Cd3S2Se (P3m1), pressure: 3 GPa by PBEsol -> volume 24.8 Å³/atom
Si2GeO6 (C222), -1% biaxial strain in the (100) plane by PBEsol -> longest distance from Ge to its first shell of neighbours 1.730 Å, strain normal to the (100) plane 0.989 %
Ba2ZrTiO6 (Amm2), -2% biaxial strain in the (100) plane by PBE -> lowest optical phonon at the zone centre (negative if imaginary) 54.05 cm⁻¹
HgGeS2 (P-6m2) by vdW-DF -> computed band gap 0.00 eV